First-principles data

Cs-In compound CsIn3 (I-4m2)
functional: r2SCAN
bandgap pressure coefficient α_P: 64.5 meV/GPa
theoretical V(dE_g/dV): -1.63 eV
theoretical direct band gap deformation potential ∂E_g,dir/∂ln V: -1.95 eV
incompressibility K: 25.4 GPa

Y(CH3ON)2(HCO2)3 (C2)
functional: r2SCAN
bandgap pressure coefficient α_P: 20.7 meV/GPa
theoretical V(dE_g/dV): -0.76 eV
theoretical direct band gap deformation potential ∂E_g,dir/∂ln V: -0.61 eV
incompressibility K: 37.0 GPa

cesium bromate (CsBrO3) (R3m)
functional: r2SCAN
bandgap pressure coefficient α_P: -124 meV/GPa
theoretical V(dE_g/dV): 2.40 eV
theoretical direct band gap deformation potential ∂E_g,dir/∂ln V: 2.40 eV
incompressibility K: 19.3 GPa

chromium tungsten fluoride (CrWF6) (R-3)
functional: r2SCAN+U
bandgap pressure coefficient α_P: 11.2 meV/GPa
theoretical V(dE_g/dV): -0.33 eV
theoretical direct band gap deformation potential ∂E_g,dir/∂ln V: 0.00 eV
d(log moment)/d(log volume): 0.00
incompressibility K: 29.9 GPa

CsGaSe2-mC64
functional: r2SCAN+rVV10
bandgap pressure coefficient α_P: 125 meV/GPa
theoretical V(dE_g/dV): -3.47 eV
theoretical direct band gap deformation potential ∂E_g,dir/∂ln V: -3.47 eV
incompressibility K: 27.8 GPa

aramayoite (Ag3BiSb2S6)
functional: r2SCAN
bandgap pressure coefficient α_P: -75.7 meV/GPa
theoretical V(dE_g/dV): 2.92 eV
theoretical direct band gap deformation potential ∂E_g,dir/∂ln V: 2.79 eV
incompressibility K: 38.6 GPa

ytterbium magnesium nickel hydride (YbMgNiH4) (P213)
functional: r2SCAN
bandgap pressure coefficient α_P: -15.8 meV/GPa
theoretical V(dE_g/dV): 0.83 eV
theoretical direct band gap deformation potential ∂E_g,dir/∂ln V: 0.74 eV
incompressibility K: 52.9 GPa

C6H7O2P (Pna21)
functional: r2SCAN+rVV10
bandgap pressure coefficient α_P: -137 meV/GPa
theoretical V(dE_g/dV): 1.62 eV
theoretical direct band gap deformation potential ∂E_g,dir/∂ln V: 1.86 eV
incompressibility K: 11.8 GPa

alpha-zinc orthophosphate
functional: r2SCAN
bandgap pressure coefficient α_P: 38.4 meV/GPa
theoretical V(dE_g/dV): -1.16 eV
theoretical direct band gap deformation potential ∂E_g,dir/∂ln V: -1.16 eV
incompressibility K: 30.3 GPa

ScRuSbO6 (P42nm)
functional: r2SCAN
bandgap pressure coefficient α_P: 0.1 meV/GPa
theoretical V(dE_g/dV): -0.01 eV
theoretical direct band gap deformation potential ∂E_g,dir/∂ln V: -0.02 eV
d(log moment)/d(log volume): 0.18
incompressibility K: 215 GPa

H2SeO4 (P212121)
functional: r2SCAN+rVV10
bandgap pressure coefficient α_P: -15.1 meV/GPa
theoretical V(dE_g/dV): 0.30 eV
theoretical direct band gap deformation potential ∂E_g,dir/∂ln V: 0.15 eV
incompressibility K: 19.7 GPa

olivine LiInGeO4
functional: r2SCAN
bandgap pressure coefficient α_P: 41.6 meV/GPa
theoretical V(dE_g/dV): -4.31 eV
theoretical direct band gap deformation potential ∂E_g,dir/∂ln V: -4.31 eV
incompressibility K: 104 GPa